DFT results

Task: estimate the DFT (r2SCAN) result for Ga substituting for Sn in In3Sn (P4/mmm) (1 in 8) (remark: doubtful).
Answer: D(E) averaged from about 0.4 eV below to about 0.4 eV above EF 0.440 states/eV per atom

Task: estimate the DFT (r2SCAN) result for arsenic on the carbon site (site 1 of 4) in SnSi₅C₄Ge₂ (Pmm2) (on 1 of 16 sublattice sites).
Answer: D(E) averaged from about 0.4 eV below to about 0.4 eV above EF 0.104 states/eV per atom

Q: What does hybrid DFT (HSE06) give for CuScMg₂ (P4mm)?
A: The D(E) averaged from about 0.4 eV below to about 0.4 eV above EF is 0.451 states/eV per atom, the polycrystalline shear modulus in the Voigt-Reuss-Hill approximation is 33.48 GPa, the polycrystalline Young's modulus (Hill) is 82.69 GPa, the single-crystal elastic constant C11 is 98.33 GPa, the single-crystal elastic constant C12 is 21.67 GPa and the single-crystal elastic constant C13 is 40.66 GPa.

Q: What does optB88-vdW give for a neutral H interstitial in HfPd2Ag (P4/mmm) (32-atom cell)?
A: The D(E) averaged from about 0.4 eV below to about 0.4 eV above EF is 0.367 states/eV per atom.

Task: estimate the hybrid DFT (HSE06) result for a neutral native lanthanum interstitial in Ag₃PdLa₄ (Pmm2) (32-site supercell).
Answer: D(E) averaged from about 0.4 eV below to about 0.4 eV above EF 0.763 states/eV per atom

Task: estimate the DFT-PBEsol result for Hf4Ti2PdSb (Pm).
Answer: D(E) averaged from about 0.4 eV below to about 0.4 eV above EF 1.009 states/eV per atom, polycrystalline shear modulus in the Voigt-Reuss-Hill approximation 58.56 GPa, polycrystalline Young's modulus (Hill) 152.7 GPa, Γ-point frequency of the computational cell's topmost phonon branch 293.6 cm^-1, E_mix (ref. Ti₆PdSb and Hf₆PdSb, both Pm3̄) 17.98 meV atom⁻¹ and Poisson's ratio νH in the Hill approximation 0.303

Q: What does hybrid DFT (HSE06) give for In₂Mg₄N (I4₁/amd)?
A: The D(E) averaged from about 0.4 eV below to about 0.4 eV above EF is 0.137 states/eV per atom.

Q: What does DFT-PBEsol give for a neutral nickel antisite on the phosphorus site in NiBa₂P (R3m) (28-site supercell)?
A: The D(E) averaged from about 0.4 eV below to about 0.4 eV above EF is 0.682 states/eV per atom.

Q: What does HSE12s give for a neutral iron antisite on the zirconium site (13-fold site) in Al₂FeZr₆ (P6̄2m) (27-site supercell)?
A: The D(E) averaged from about 0.4 eV below to about 0.4 eV above EF is 0.721 states/eV per atom, the electron spin polarization in an energy window around EF is -1.73 %, the total spin magnetic moment of the cell is 4.907 Bohr magnetons and the largest atomic spin magnetic moment is 3.617 Bohr magnetons.

Q: What does DFT (r2SCAN) give for Sc5SbBi4 (Immm)?
A: The D(E) averaged from about 0.4 eV below to about 0.4 eV above EF is 0.179 states/eV per atom.

Task: estimate the SOGGA11 result for a neutral vacant platinum site in PtCo₃ (I4/mmm) (32-site supercell).
Answer: D(E) averaged from about 0.4 eV below to about 0.4 eV above EF 1.288 states/eV per atom, electron spin polarization in an energy window around EF -62.41 %, total spin magnetic moment of the cell 44.17 Bohr magnetons and largest atomic spin magnetic moment 1.796 Bohr magnetons

Q: What does hybrid DFT (HSE06) give for a neutral native platinum interstitial in Ga₄InPt₃La₂ (P4̄m2) (30-site supercell)?
A: The D(E) averaged from about 0.4 eV below to about 0.4 eV above EF is 0.408 states/eV per atom.

Q: What does DFT (r2SCAN) give for Ta3Mo (Immm)?
A: The D(E) averaged from about 0.4 eV below to about 0.4 eV above EF is 0.904 states/eV per atom.

Task: estimate the hybrid DFT (HSE06) result for a neutral vacant titanium site (8-fold site) in In₃Ti₅ (P6₃/mcm) (32-site supercell).
Answer: D(E) averaged from about 0.4 eV below to about 0.4 eV above EF 0.808 states/eV per atom

Task: estimate the DFT-PBEsol result for Y4Zn3In (R-3m).
Answer: D(E) averaged from about 0.4 eV below to about 0.4 eV above EF 0.822 states/eV per atom

Q: What does hybrid DFT (HSE06) give for a neutral vacant zinc site (8-fold site) in Zn₄PtMg₅ (P4/mmm) (40-site supercell)?
A: The D(E) averaged from about 0.4 eV below to about 0.4 eV above EF is 0.260 states/eV per atom.

Q: What does DFT (LDA) give for a neutral Ge-on-Sn antisite (site 2 of 4) in Sn2Ge5 (P1) (28-atom cell)?
A: The D(E) averaged from about 0.4 eV below to about 0.4 eV above EF is 0.072 states/eV per atom.

Q: What does DFT (r2SCAN) give for a neutral vacant tantalum site (next to 2 C and 1 N) in Ta₄CN (C2/m) (36-site supercell)?
A: The D(E) averaged from about 0.4 eV below to about 0.4 eV above EF is 0.334 states/eV per atom.

Task: estimate the DFT (r2SCAN) result for Ni₇Sc₃B₂ (C2/m).
Answer: D(E) averaged from about 0.4 eV below to about 0.4 eV above EF 0.544 states/eV per atom

Q: What does HSE12 give for a neutral Rh vacancy in YRhPtSi2 (I-4m2) (25-atom cell)?
A: The D(E) averaged from about 0.4 eV below to about 0.4 eV above EF is 0.317 states/eV per atom.

Task: estimate the HSE12 result for a neutral platinum antisite on the germanium site in Pt₄GeSi (P4/mmm) (24-site supercell).
Answer: D(E) averaged from about 0.4 eV below to about 0.4 eV above EF 0.270 states/eV per atom

Task: estimate the SCAN+rVV10 result for arsenic on the silicon site (site 1 of 2) in Ag₄LaCaSi₄ (P4/mmm) (on 1 of 16 sublattice sites).
Answer: D(E) averaged from about 0.4 eV below to about 0.4 eV above EF 0.256 states/eV per atom

Q: What does DFT (r2SCAN) give for Li substituting for Ca in Ca2MgCu3Sn4 (C222) (1 in 6)?
A: The D(E) averaged from about 0.4 eV below to about 0.4 eV above EF is 0.363 states/eV per atom.

Task: estimate the hybrid DFT (HSE06) result for Cl substituting for P (8-fold site) in WP2 (C2/m) (12.5% Cl).
Answer: D(E) averaged from about 0.4 eV below to about 0.4 eV above EF 0.178 states/eV per atom

Task: estimate the r2SCAN+rVV10 result for a neutral indium antisite on the copper site in In₄CuIr (P4/mmm) (24-site supercell).
Answer: D(E) averaged from about 0.4 eV below to about 0.4 eV above EF 0.396 states/eV per atom

Q: What does mBEEF give for lanthanum on the strontium site (12-fold site) in Pt₄Sr₃Ge₂ (C2/m) (on 1 of 9 sublattice sites)?
A: The D(E) averaged from about 0.4 eV below to about 0.4 eV above EF is 0.409 states/eV per atom.

Q: What does vdW-DF3-opt1 give for Hf₅C₃Sn₂ (C2/m)?
A: The D(E) averaged from about 0.4 eV below to about 0.4 eV above EF is 0.280 states/eV per atom.

Q: What does hybrid DFT (HSE06) give for iridium on the copper site (site 2 of 2) in Cu₃AsSe₄ (I4̄2m) (on 1 of 12 sublattice sites)?
A: The D(E) averaged from about 0.4 eV below to about 0.4 eV above EF is 0.198 states/eV per atom.

Q: What does hybrid DFT (HSE06) give for aluminum on the boron site (site 1 of 4) in Ni₅FeB₆ (Amm2) (on 1 of 18 sublattice sites)?
A: The D(E) averaged from about 0.4 eV below to about 0.4 eV above EF is 0.188 states/eV per atom, the electron spin polarization in an energy window around EF is 4.92 %, the total spin magnetic moment of the cell is 6.011 Bohr magnetons and the largest atomic spin magnetic moment is 2.321 Bohr magnetons.

Task: estimate the hybrid DFT (HSE06) result for Sc3Zr (P-6m2).
Answer: D(E) averaged from about 0.4 eV below to about 0.4 eV above EF 1.260 states/eV per atom

Q: What does DFT (r2SCAN) give for gallium on the aluminum site (site 2 of 3) in Al₃InN₂P₂ (P3m1) (on 1 of 12 sublattice sites)?
A: The D(E) averaged from about 0.4 eV below to about 0.4 eV above EF is 0.076 states/eV per atom.

Task: estimate the r2SCAN+SOC result for Nb₂ScMgN₄ (P2/m).
Answer: D(E) averaged from about 0.4 eV below to about 0.4 eV above EF 0.342 states/eV per atom